Compound	Space group	System	Method	Remark	Result
Hf₂NbCr₂C₅	R3m	-	PBEsol+DMFT	-	largest lasting magnetic moment of any d shell in the paramagnetic regime 0.879 Bohr magnetons; maximum equal-time d-shell moment 2.072 Bohr magnetons
MgVN₂ (11-20) surface	R-3m	7.2 Å film	PBEsol+DMFT	-	largest lasting magnetic moment of any d shell in the paramagnetic regime 0.782 Bohr magnetons; maximum equal-time d-shell moment 1.766 Bohr magnetons; mass enhancement m*/m 1.879
MnRh₂TeO₈	P2/m	neutral vacant oxygen site (Va(O)) (next to 1 Mn, 1 Rh and 1 Te), 24-atom cell	PBEsol+DMFT	-	largest lasting magnetic moment of any d shell in the paramagnetic regime 3.765 Bohr magnetons; maximum equal-time d-shell moment 3.875 Bohr magnetons
MnFeAl₂	Fm-3m	-	PBEsol+DMFT	-	largest lasting magnetic moment of any d shell in the paramagnetic regime 2.420 Bohr magnetons; maximum equal-time d-shell moment 2.816 Bohr magnetons
ScCoTiSi₂	C2/m	-	PBEsol+DMFT	-	largest lasting magnetic moment of any d shell in the paramagnetic regime 0.159 Bohr magnetons; maximum equal-time d-shell moment 1.642 Bohr magnetons
Fe₅Al₂Si	Fmmm	substitutional gallium on the silicon site (Ga(Si)), 1 in 4	PBEsol+DMFT	-	largest lasting magnetic moment of any d shell in the paramagnetic regime 2.051 Bohr magnetons; maximum equal-time d-shell moment 2.424 Bohr magnetons
FeF₃	I4₁/amd	substitutional zinc on the iron site (Zn(Fe)), 1 in 8	PBEsol+DMFT	-	largest lasting magnetic moment of any d shell in the paramagnetic regime 4.796 Bohr magnetons; maximum equal-time d-shell moment 4.815 Bohr magnetons
tetragonal scheelite BiVO₄	-	substitutional nickel on the bismuth site (Ni(Bi)), 1 in 4	PBEsol+DMFT	-	largest lasting magnetic moment of any d shell in the paramagnetic regime 1.841 Bohr magnetons; maximum equal-time d-shell moment 1.887 Bohr magnetons
MnCu₄In	P6₃mc	neutral copper antisite on the manganese site (Cu(Mn)), 36-atom cell	PBEsol+DMFT	-	largest lasting magnetic moment of any d shell in the paramagnetic regime 3.733 Bohr magnetons; maximum equal-time d-shell moment 3.833 Bohr magnetons
SrFeCr₂O₈	P-3	-	PBEsol+DMFT	-	largest lasting magnetic moment of any d shell in the paramagnetic regime 4.572 Bohr magnetons; maximum equal-time d-shell moment 4.622 Bohr magnetons
LaMnFeSi₂	I-4m2	-	PBEsol+DMFT	-	largest lasting magnetic moment of any d shell in the paramagnetic regime 2.952 Bohr magnetons; maximum equal-time d-shell moment 3.256 Bohr magnetons
Ag3CuF8	R-3m	-	PBEsol+DMFT	-	largest lasting magnetic moment of any d shell in the paramagnetic regime 0.788 Bohr magnetons; maximum equal-time d-shell moment 0.971 Bohr magnetons
CuGaCr4S8	F-43m	neutral Cu interstitial, 28-atom cell	PBEsol+DMFT	not the ground state	largest lasting magnetic moment of any d shell in the paramagnetic regime 3.320 Bohr magnetons; maximum equal-time d-shell moment 3.520 Bohr magnetons
6H-SiC	P6₃mc	substitutional manganese on the silicon site (Mn(Si)) (site 3 of 3), 1 in 24	PBEsol+DMFT	-	largest lasting magnetic moment of any d shell in the paramagnetic regime 2.983 Bohr magnetons; maximum equal-time d-shell moment 3.287 Bohr magnetons
Ru2CuO6	P42/mnm	-	PBEsol+DMFT	-	largest lasting magnetic moment of any d shell in the paramagnetic regime 0.453 Bohr magnetons; maximum equal-time d-shell moment 1.738 Bohr magnetons
Sc₂V₂GeSi	P4mm	-	PBEsol+DMFT	-	largest lasting magnetic moment of any d shell in the paramagnetic regime 0.295 Bohr magnetons; maximum equal-time d-shell moment 1.891 Bohr magnetons